When KNaCuAs (Ama2) is calculated with PBEsol, the harmonic average of the effective mass of holes over crystal directions is 0.845 m_0, the shear modulus (VRH average) is 10.99 GPa, the Young's modulus (Voigt–Reuss–Hill average) is 29.00 GPa, the highest Γ-point phonon frequency of the simulation cell is 290.1 cm⁻¹, the energy of mixing ΔE_mix (reference states: Na2CuAs and K2CuAs, both in space group Cmcm) is 28.91 meV per atom and the ν (Hill average) is 0.320.
When AgCuCdSnSe2S2 (P1, triclinic) is calculated with r2SCAN (remark: doubtful: the gap is so narrow that the bands may be inverted), the harmonic average of the effective mass of holes over crystal directions is 0.461 m_0.
We ran PBEsol on the lutetium zinc titanium oxide Lu2ZnTiO6 (R-3, rhombohedral) and found that its harmonic average of the effective mass of holes over crystal directions is 1.027 m_0, its shear modulus (VRH average) is 58.65 GPa, its Young's modulus (Voigt–Reuss–Hill average) is 153.4 GPa, its elastic constant C11 is 272.6 GPa and its elastic constant C12 is 149.4 GPa.
We ran r2SCAN on the barium magnesium germanide BaMgGe (Pnma, orthorhombic) (remark: doubtful: the gap is so narrow that the bands may be inverted) and found that its harmonic average of the effective mass of holes over crystal directions is 0.201 m_0.
When SrPtSeO6 (P312, trigonal) is calculated with LDA, the harmonic average of the effective mass of holes over crystal directions is 3.637 m_0.
When MoInOCl4 (C2, monoclinic) is calculated with r2SCAN+rVV10, the harmonic average of the effective mass of holes over crystal directions is 0.939 m_0 and the highest spin moment of any atom is 0.454 μ_B.
We ran PBEsol on Au2ZnCl4 (I-42m) (remark: doubtful) and found that its harmonic average of the effective mass of holes over crystal directions is 3.640 m_0.
When the potassium lead zinc fluoride K2PbZnF6 (Fm-3m, cubic) is calculated with PBEsol, the harmonic average of the effective mass of holes over crystal directions is 0.843 m_0.
When the magnesium cadmium zinc telluride Mg2CdZnTe4 (I-4, tetragonal) is calculated with mTASK, the harmonic average of the effective mass of holes over crystal directions is 0.420 m_0.
When Li3Ti3Ir3Sn2Si (Imm2) is calculated with r2SCAN+D3(BJ)-ATM (remark: doubtful), the harmonic average of the effective mass of holes over crystal directions is 0.807 m_0.
When Cd2MgHg2ZnS6 (Cm, monoclinic) is calculated with r2SCAN, the harmonic average of the effective mass of holes over crystal directions is 0.413 m_0, the highest Γ-point phonon frequency of the simulation cell is 354.4 cm⁻¹ and the energy of mixing ΔE_mix (reference states: Cd2Hg3ZnS6 and Cd2Mg3ZnS6, both in space group Cm) is 0.609 meV per atom.
We ran LMBJ on Mg3BAsO3 (P63/mmc, hexagonal) and found that its harmonic average of the effective mass of holes over crystal directions is 0.417 m_0.
When B5P2AsBiSb (P1, triclinic) is calculated with PBEsol, the harmonic average of the effective mass of holes over crystal directions is 0.307 m_0, the shear modulus (VRH average) is 113.7 GPa, the Young's modulus (Voigt–Reuss–Hill average) is 264.1 GPa, the highest Γ-point phonon frequency of the simulation cell is 739.8 cm⁻¹, the energy of mixing ΔE_mix (reference states: B5P2AsSb2 and B5P2AsBi2, both in space group C2) is 0.681 meV per atom and the ν (Hill average) is 0.161.
We ran PBEsol on Mg2SnGeP4 (I-4, tetragonal) and found that its harmonic average of the effective mass of holes over crystal directions is 0.293 m_0.
We ran PBEsol on the gallium aluminum indium nitride Ga2AlIn2N5 (R3m, rhombohedral) and found that its harmonic average of the effective mass of holes over crystal directions is 0.272 m_0, its shear modulus (VRH average) is 75.02 GPa, its Young's modulus (Voigt–Reuss–Hill average) is 195.1 GPa, its elastic constant C11 is 279.1 GPa and its elastic constant C12 is 103.7 GPa.
We ran PBEsol on Rb5AgSOTe (P4mm) (remark: doubtful) and found that its harmonic average of the effective mass of holes over crystal directions is 2.516 m_0.